First-principles data

Crystal; Space group; Case; observed; Functional; Calculated Eg [eV]
AlGeLiO6Si; P2; under biaxial strain of +0.5% in the (010) plane; -; HSE06; 6.3
dimagnesium tricarbide; C2/m; -; -; PBEsol; 1.7
As4GaIn4Sb; R3m; -; -; r²SCAN; 0.0
NbCoNiAl; F-43m; -1.5% biaxial strain in the (001) plane; -; HSE06; 0.0
AlNiO3; R3c; lattice parameters set to TiNiO3 values; -; HSE12s; 0.0
AgCdS4Sb; I-4; lattice parameters set to AgCdPS4 values; -; HSE06; 2.3
β-acetonitrile (methyl cyanide); -; +3% uniaxial strain parallel to [010]; -; HSE06+D3; 8.2
BiFSrZn; P4/nmm; -; -; Hartree-Fock; 5.4
La2Ir3CuGa4; P-4m2; -2% biaxial strain in the (110) plane; -; HSEsol; 0.0
Ba2InO6W; Fm-3m; -; -; HLE17; 0.0
BiCuIn8Ni2; P422; -; -; HSE06; 0.0
Ta7Ni6; R-3m; -; -; HSE12s; 0.0
U3Si; I4/mcm; +2.4% biaxial strain in the (100) plane, other dimensions held; unstrained U3Si (I4/mcm): band gap 0 eV (metallic, no gap); HSE06; 0.0
Cu8PbPt6Sn; P-1; under biaxial strain of -1.5% in the (001) plane; -; HSE06; 0.0
NiGaSi2O6; R3; R3 order with 46% unlike pairs; -; r²SCAN; 0.0
Hf3NbO8; Cmmm; -; -; WC; 0.0